At the r²SCAN+rVV10 level, the reaction Hf* + 4 F* + 4 C2H6(g) → Hf vacancy + Hf(C2H5)4(g) + 4 HF(g) at a top Hf atom (originally bonded to 5 F and 1 O) on a-HfO<sub>2</sub> surface, F surface density 6.7 nm⁻² (lateral cell area of 1.19 nm²) (remark: this method missed its lab check on which materials etch; one patch of a glass that a learned potential made; the surface is metastable, as it has a lower form) shows an overall reaction energy per atom removed of 14.47 eV. At the RPBE//r²SCAN+rVV10 level, the reaction phenol → OPh* + H* (by O-H scission) on bare (0001) face of ruthenium (lateral cell area: 1.01 nm²) (remark: r2SCAN+rVV10 missed its lab check on barriers) shows an activation barrier (from the adsorbed state) of 0.40 eV and a transition-state energy (relative to the separated reactants) of -0.06 eV. According to ωB97X-D3(BJ), gaseous MoCl4(NCMe)⁻ (quartet, anion of: (acetonitrile)tetrachloromolybdenum) has a largest Cl-Mo-N angle of 170 degrees. According to optB88-vdW//rev-vdW-DF2, the reaction Zr(N(CH3)2)* → Zr* + N(CH3)2* on Si-terminated ZrSi2(021) (axes c < a < b) (remark: the same calculation in rev-vdW-DF2 missed its lab check; the barrier may be too low, as DFT didn't follow the whole path) has an activation barrier from the adsorbed reactant of 1.41 eV. According to r²SCAN+rVV10, an N atom (bonded to 2 C, and to Si of the surface) of intact adsorbed pyridine on bare Si(100), with buckled dimers (p(2×2)) (coverage 0.85 per nm²) has a bond length N-C of 1.35 Å, a bond length N-Si (to the surface) of 1.89 Å and a height above the adsorbate-free surface's top heavy atom of 1.3 Å. At the LAK level, RhBi<sub>2</sub> (space group P-1, triclinic) (r²SCAN geometry, a < b < c setting) (remark: without dispersion, so weakly bound layers or chains may lie too far apart) shows a mean Fermi velocity of 5.24 ×10⁵ m/s. According to PBE0-D3(BJ)//ωB97X-D3(BJ), gaseous Mo(O2CH)⁻ (septet, anion of: (formato)molybdenum) (remark: a ground state's spin is unsure) has an electronic energy of the quintet relative to the septet of 0.26 eV. According to ωB97M-V//ωB97X-D3(BJ), the gas-phase dissociative ionization e⁻ + SnCl3(NEtMe) → SnCl2(NEtMe)⁺ + Cl + 2 e⁻ (remark: not checked against measurements) has a thermochemical threshold energy at 0 K of 11.21 eV. According to rev-vdW-DF2, Al(CH3) adsorbed on Al-terminated Al3Ta(110) has a net Bader charge on the adsorbate of 0.24 e, a work function change on adsorption (one adsorbate per 1.4 nm²) of -0.04 eV and a highest harmonic wavenumber of the adsorbate of 3022 cm-1. According to PBE0-D3(BJ)//ωB97X-D3(BJ), the gas-phase ion-pair formation e⁻ + BH(NEt2) → B(NEt2)⁺ + H⁻ + e⁻ (remark: not checked against measurements) has a thermochemical threshold energy at 0 K of 10.16 eV. At the scalar-relativistic ωB97M-V level, an isolated pair of neutral Nb and I atoms (lowest electronic state found, relative to the separate atoms) (remark: not checked against measurements) shows an interaction energy (1.4 Å apart) of 57.00 eV, an interaction energy (1.5 Å apart) of 37.72 eV, an interaction energy (1.6 Å apart) of 24.42 eV, an interaction energy (1.8 Å apart) of 9.120 eV, an interaction energy (2 Å apart) of 2.010 eV and an interaction energy (2.2 Å apart) of -1.425 eV. At the transition-state theory on rev-vdW-DF2//r²SCAN+rVV10 level, the reaction O-H* + Mo(MeCp)(CO)2(NO) → O-Mo(CO)2(NO)* + MeCpH (Mo(MeCp)(CO)2(NO) = dicarbonyl(methylcyclopentadienyl)(nitrosyl)molybdenum) on amorphous SiO2 with 4.1 OH per nm² (1.45 nm² cell, gas at 10 Pa) (remark: this method missed its lab check on sticking probabilities; one patch of a glass that a learned potential made; the slab has a lower form) shows a log10 of the net rate per site in s⁻¹, ignoring competing reactions (150 °C) of -11.1, a log10 of the net rate per site in s⁻¹, ignoring competing reactions (250 °C) of -9.2, a log10 of the net rate per site in s⁻¹, ignoring competing reactions (350 °C) of -7.9 and a log10 of the net rate per site in s⁻¹, ignoring competing reactions (450 °C) of -6.9. At the scalar-relativistic ωB97M-V level, the W + Bi system (two neutral atoms in free space) (lowest state found, head-on (180° c.m. scattering), c.m. energies) (remark: not checked against measurements) shows a distance of closest approach (at 300 eV) of 1.041 Å, a distance of closest approach (at 1000 eV) of 0.789 Å and a distance of closest approach (at 3000 eV) of 0.594 Å. According to a collision-limit estimate on PBE0-D3(BJ), the gas-phase reaction SnMeCl3 → SnCl3 + Me (remark: not checked against measurements) has a log10 of an upper bound on the high-pressure rate constant in s⁻¹ (200 °C) of -12.1, a log10 of an upper bound on the high-pressure rate constant in s⁻¹ (300 °C) of -6.8 and a log10 of an upper bound on the high-pressure rate constant in s⁻¹ (400 °C) of -3.1. At the r²SCAN ΔSCF on r²SCAN+rVV10 geometries level, an Al atom (bonded to C and 2 Cl, and to O of the surface) of intact adsorbed AlMeCl2 on amorphous Al<sub>2</sub>O<sub>3</sub> with 7.2 OH groups/nm² (adsorbed at a surface density of 0.90 × 10¹⁴ per cm²) (remark: not checked against measurements; one small patch, and a learned potential made the glass; the surface is metastable, as it has a lower form) shows a core-level Al 2p3/2 binding-energy shift (relative to Al bonded to C and 2 Cl in gaseous AlMeCl2) of -1.99 eV, an initial-state part of the Al 2p3/2 shift (relative to Al bonded to C and 2 Cl in gaseous AlMeCl2) of -1.10 eV and a final-state (screening) part of the Al 2p3/2 shift (relative to Al bonded to C and 2 Cl in gaseous AlMeCl2) of -0.89 eV. At the transition-state theory on optB88-vdW//r²SCAN+rVV10 level, the reaction [C6H6N]* + Mo(PhEt)2 → [C6H6N]Mo(PhEt)* + PhEt (Mo(PhEt)2 = bis(ethylbenzene)molybdenum) at a full inhibitor layer of aniline (bound by aniline → C6H6N* + ½ H2; 4.5 per nm²) on clean TiN(100) (A = 1.78 nm², P = 10 Pa) (remark: not checked against measurements; from a constrained structure, not a true saddle; with estimated vibrations) shows a log10 of the rate constant of the reaction from the adsorbed state in s⁻¹ (250 °C) of -46.2. At the DFT-r2SCAN level, a Ga atom (bonded to 4 O; 2.37 Å from the defect) at interstitial H (charge +1; as a hydroxyl; nearest metals Ga at 2.3 Å, Ga at 2.4 Å, In at 2.6 Å, Ga at 3.0 Å and Ga at 3.0 Å) in melt-quenched amorphous InGaZnO<sub>4</sub> (quench rate 3 K/ps) (remark: not checked against measurements; a learned potential made the glass; without the cell's charged background, about 0.2 eV higher per unit of positive charge; with the core hole its sign may differ) shows an initial-state Ga 1s binding-energy shift (relative to its element's mean in the defect-free film) of 0.09 eV and an initial-state Ga 1s binding-energy shift (relative to the same atom without the defect) of 0.32 eV. According to HSE06 + transition-state theory with r²SCAN prefactors, two H at a single O vacancy site in amorphous In Ga oxide with In and Ga in the atomic ratio 3:1 (average over sites) (remark: a learned potential made the glass; not checked against measurements; in r2SCAN it would probably ionise first at some sites; a larger cell would probably lower r2SCAN's barrier at most sites) has a log10 of the lowest-barrier hop's rate per second (charge 0, from two H on metals to one H on metal and a hydroxyl, at 100 °C) of -1.1, a log10 of the lowest-barrier hop's rate per second (charge 0, from two H on metals to one H on metal and a hydroxyl, at 250 °C) of 3.0 and a log10 of the lowest-barrier hop's rate per second (charge 0, from two H on metals to one H on metal and a hydroxyl, at 400 °C) of 5.3. According to r²SCAN with HSE06 band edges, Ti on Ga's site in zinc-blende GaAs (space group F-43m) (remark: such peaks were too low in GaN; this method missed its lab check on levels) has an emission peak if radiative (electron capture at charge +1) of 0.68 eV. At the DD-PBE0 on HSE06 geometries level, Ru on Zn's site in wurtzite ZnO (space group P63mc) (charge +3, spin 1/2, about Cs symmetry, nucleus: Zn with 3 O at 1.89 to 1.96 Å, 3.12 Å from the atom with the most spin) shows a quadrupole coupling eQVzz/h of ⁶⁷Zn of 54.4 MHz and a net spin on the atom (in its Voronoi cell) of 0.008 electrons. According to DFT-r2SCAN, an O atom (bonded to 2 In and 2 Zn; 2.70 Å from the defect) at an O vacancy holding two H (charge 0; as two H on metals; the missing O was bonded to 1 In and 3 Zn; nearest metals Zn at 2.1 Å, Zn at 2.1 Å, Zn at 2.3 Å, In at 2.3 Å and Zn at 3.2 Å) in a-In-Zn-O (cation ratio In:Zn = 1:3) (remark: such values missed their lab check; a learned potential made the glass) has a quadrupole coupling C_Q of ¹⁷O of 3.73 MHz and a field-gradient asymmetry η of 0.74. At the DFT-r2SCAN level, a free-standing 2.9 nm thick (110) film of Mo (space group Im-3m) (13 atomic layers, with 7.1 H atoms/nm² adsorbed in an ordered layer on the top face, 300 K, current along [1-1-1]) (remark: not checked against measurements) shows a ballistic conductance per width (Fermi level shifted by -0.2 eV) of 39.3 G₀/nm, a ballistic conductance per width (Fermi level shifted by -0.1 eV) of 40.7 G₀/nm, a ballistic conductance per width (Fermi level shifted by +0.1 eV) of 44.5 G₀/nm and a ballistic conductance per width (Fermi level shifted by +0.2 eV) of 47.4 G₀/nm. At the r²SCAN+rVV10 level, a free-standing (101) film of 5 cation layers cut from tetragonal (P42/nmc) ZrO2 (indexed on a 3.6 × 3.6 × 5.2 Å cell, with 4 × (O added as a peroxide) on each face per 45 Å² cell) (remark: not checked against measurements; the k-mesh can miss a band edge) shows an ionisation energy (face with the higher vacuum level) of 7.44 eV, an ionisation energy (face with the lower vacuum level) of 7.29 eV, an electron affinity (face with the higher vacuum level) of 4.20 eV, an electron affinity (face with the lower vacuum level) of 4.06 eV and a theoretical band gap (counting any surface states) of 3.24 eV. At the ωB97X-V level, gaseous Ru(Me-amd)(CH3)(CO)2 (Me-amd: N,N'-dimethylacetamidinate) shows a dipole moment of 3.94 D.